## Y2SiO5(−111)–Re(0001) interface
r²SCAN+rVV10 results
remark: this method failed a lab check: a work of adhesion's change between two substrates
W_sep: 1.30 J/m2
work of adhesion (capped at twice the metal surface energy): 1.30 J/m2
Young's contact angle: 127 degrees

## P4/mbm V3B2(100) on Im-3m Li(110)
r²SCAN+rVV10 results
W_sep: 2.38 J/m2
shortest nearest-neighbour distance across the interface: 2.29 angstrom
contact potential difference Φ(film) − Φ(substrate): 1.42 eV

## C2/c Y2MoO6(100) on P4/nmm SrTiN2(001)
r²SCAN+rVV10 results
W_sep: 1.10 J/m2
shortest nearest-neighbour distance across the interface: 2.54 angstrom
interfacial dipole energy: 1.40 eV

## P63/mmc Er(0001) on I4/mmm Ca4P2O(001)
r²SCAN+rVV10 results
remark: this method failed a lab check: work of separation
W_sep: 1.12 J/m2

## I-42d CuInTe2(110) on Fm-3m PbTe(110)
r²SCAN+rVV10 results
W_sep: 0.73 J/m2
shortest nearest-neighbour distance across the interface: 2.65 angstrom
interfacial dipole energy: 0.43 eV

## I4/mmm WSi2(101) on I-42d ZnGeP2(110)
r²SCAN+rVV10 results
remark: this method failed a lab check: work of separation
W_sep: 1.87 J/m2

## P-3m1 Ti2O(0001) on P3121 Te(10-10)
r²SCAN+rVV10 results
remark: this method failed a lab check: work of separation
W_sep: 3.20 J/m2

## Ibam SiSe2(010) on R3m BaTiO3(11-20)
r²SCAN+rVV10 results
W_sep: 0.27 J/m2
shortest nearest-neighbour distance across the interface: 2.78 angstrom
interfacial dipole energy: -0.22 eV